Computed values

We ran DFT-PBEsol on the (001) surface of Li4SeO5 (space group C2/c) (15.5 Å film) and found that its electron affinity is 2.82 eV.
We ran HSEsol on a (110)-oriented surface of PbClBr (space group Pnma, orthorhombic) (film 5.9 angstroms in thickness) and found that its electron affinity is 3.11 eV.
When a two-dimensional structure of AsNbO₄ (space group P1̄, triclinic) (N = 2 layers) is calculated with MS-B86bl, the electron affinity is 3.15 eV.
We ran DFT (LDA) on a (010)-oriented surface of Al₂NP (space group Cm, monoclinic) (film 6.9 angstroms in thickness) and found that its electron affinity is 3.89 eV.
When a (010)-oriented surface of Al₅NAs₄ (space group Cm, monoclinic) (film 5.8 angstroms in thickness) is calculated with DFT (LDA), the electron affinity is 4.84 eV.
When a (010)-oriented surface of CdGePAs (space group Cc, monoclinic) (film 4.1 angstroms in thickness) is calculated with DFT-PBEsol, the electron affinity is 4.39 eV.
We ran DFT (r2SCAN) on a (112̄0)-oriented surface of Ga₂PSb (space group P3m1, trigonal) (film 4.1 angstroms in thickness) and found that its electron affinity is 3.75 eV.
When a neutral Cl-on-Br antisite in a sheet of ZrBrCl (36-atom cell) is calculated with hybrid DFT (HSE06) (remark: doubtful), the electron affinity is 2.83 eV.
We ran rVV10 on a sheet of PtSnMoS6 (space group P312) (1 layer) and found that its electron affinity is 5.58 eV.
We ran HSEsol on a (100)-oriented surface of Ag₅F₄Br (space group I4/m, tetragonal) (film 7.8 angstroms in thickness) (remark: doubtful: the cells may differ in a second way, such as a distortion that only some of them made, so their differences needn't come from the stated change) and found that its electron affinity is 4.37 eV.
When a (101)-oriented surface of Sr₂SbBr (space group I4₁/amd, tetragonal) (film 5.8 angstroms in thickness) is calculated with DFT (r2SCAN), the electron affinity is 1.52 eV.
When the (010) surface of In5As2Sb3 (space group Cm) (4.5 Å film) is calculated with hybrid DFT (HSE06), the electron affinity is 3.50 eV.
When a (101)-oriented surface of Ni₂Ba₃O₆ (space group I4/mmm, tetragonal) (film 7.6 angstroms in thickness) is calculated with hybrid DFT (HSE06), the electron affinity is 4.08 eV.
We ran DFT-PBEsol on a (112̄0)-oriented surface of AlZnPS (space group R3m, rhombohedral) (film 13.4 angstroms in thickness) and found that its electron affinity is 4.14 eV.
When a (112̄0)-oriented surface of Ga₂In₃As₂Sb₃ (space group R3m, rhombohedral) (film 4.4 angstroms in thickness) is calculated with SOGGA, the electron affinity is 3.70 eV.
We ran PBEsol+D3(BJ) on a (100)-oriented surface of BiSrLi (space group P4/nmm, tetragonal) (film 7.2 angstroms in thickness) and found that its electron affinity is 2.55 eV.
We ran LAK on the (11-20) surface of Li2S (space group P63/mmc) (9.7 Å film) and found that its electron affinity is 1.68 eV.
When a sheet of Mo2SSeTe2 (space group Cm) (3 layers) is calculated with SCAN+rVV10 (remark: doubtful), the electron affinity is 4.29 eV.
We ran HSEsol+SOC on the (010) surface of MgCdZnTe3 (space group Imm2) (8.9 Å film) and found that its electron affinity is 3.40 eV.
We ran HISS on a (010)-oriented surface of Al₂InAs₃ (space group Pmn2₁, orthorhombic) (film 12.4 angstroms in thickness) and found that its electron affinity is 3.87 eV.
When a (010)-oriented surface of AlGa₃BAs₅ (space group Cm, monoclinic) (film 5.8 angstroms in thickness) is calculated with sX-LDA, the electron affinity is 5.09 eV.
We ran DFT (r2SCAN) on a (010)-oriented surface of Ag₂TeS₃ (space group Cc, monoclinic) (film 11.4 angstroms in thickness) and found that its electron affinity is 3.54 eV.
When a (101̄1)-oriented surface of HfMgO₃ (space group R3̄, rhombohedral) (film 8.7 angstroms in thickness) is calculated with DFT (r2SCAN), the electron affinity is 2.40 eV.
We ran rev-vdW-DF2 on a two-dimensional structure of Ga₂SeS (space group R3m, rhombohedral) (N = 3 layers) (remark: doubtful) and found that its electron affinity is 4.06 eV.
We ran r2SCAN+D3(BJ) on a sheet of BiSb3SeTe5 (space group Cm) (1 layer) (remark: doubtful) and found that its electron affinity is 4.17 eV.
When a two-dimensional structure of ZnSnSSe (space group P3m1, trigonal) (1-layer-thick film) is calculated with DFT (LDA) (remark: doubtful), the electron affinity is 4.15 eV.
When a (001)-oriented surface of Ti₂GeO₆ (space group P4₂/mnm, tetragonal) (film 17.6 angstroms in thickness) is calculated with HISS, the electron affinity is 3.70 eV.
When a (110) slab of ScNaCs₂H₆ (around 9 angstroms thick, outermost hydrogen swapped out for fluorine) is calculated with DFT (r2SCAN), the electron affinity is 2.01 eV.
When a (101̄1)-oriented surface of Bi₂BaO₆ (space group P3̄1m, trigonal) (film 11.1 angstroms in thickness) is calculated with r2SCAN+rVV10, the electron affinity is 5.48 eV.
We ran hybrid DFT (HSE06) on a (112̄0)-oriented surface of LaCaAsSe (space group R3m, rhombohedral) (film 10.7 angstroms in thickness) and found that its electron affinity is 2.88 eV.
When a (100)-oriented surface of Zn₂CdTe₃ (space group Cmc2₁, orthorhombic) (film 6.6 angstroms in thickness) is calculated with GAM, the electron affinity is 3.37 eV.
When a (010)-oriented surface of BiSrO₂Br (space group P2₁/m, monoclinic) (film 10.6 angstroms in thickness) is calculated with DFT-PBEsol, the electron affinity is 2.11 eV.